DFT results

Calculations on TS2 of Al-P bond cleavage in the AlP model cluster Al(OH)2(H2O)-PH2 under aqueous acid hydrolysis with H3O⁺ (3 further explicit waters, etchant at 1 mol/L, hydrolysis; at this point: Al-P breaks) with ωB97M-V/SMD//B3LYP-D4 yield a Wiberg bond order between the central Al and the leaving P of 0.28, a charge of the central Al in Knizia's intrinsic atomic orbital scheme of 1.49 e and an IAO charge q(P) of the leaving atom of 0.15 e. With ωB97M-V/SMD//B3LYP-D4, we obtain for the first transition state in the aqueous cleavage of the Al-P bond of Al(OH)2(H2O)-PH2 (a cluster model of AlP) by acid hydrolysis with H3O⁺ (3 further explicit waters, etchant at 1 mol/L, hydrolysis; at this point: 2 H transfers) a Wiberg bond order between the central Al and the leaving P of 0.68, a charge of the central Al in Knizia's intrinsic atomic orbital scheme of 1.43 e and an IAO charge q(P) of the leaving atom of -0.12 e.